Computed values

Crystal & Space group & Method & Index of refraction at 589 nm along a principal axis tilted 21° from a & Refractive index at 589 nm in a direction 50° from the b axis & Refractive index at 589 nm in a direction 40° from the b axis \\
\hline
C$_{16}$H$_{28}$N$_{10}$O$_{10}$Zn & P$\bar{1}$, triclinic & r2SCAN+rVV10 shifted to the HSE06 gap & 1.59 & 1.70 & 1.74 \\